First-principles data

| Formula | Symmetry | System | expt. | Method | Calculated bandgap energy [eV] |
|---|---|---|---|---|---|
| PbFI | - | sheet | - | GLLB-SC | 4.26 |
| MnNiZn$_6$ | #139 | at 3 GPa | - | DFT-LDA | 0.00 |
| NbIr | #51 | - | NbIr (phase not stated): band gap 0 eV (a metal, no gap) | SCAN | 0.00 |
| LuBiC$_3$N$_6$ | #146 | ε$_{biax}$ = +1% in the (0001) plane | - | HSE06 hybrid DFT | 3.97 |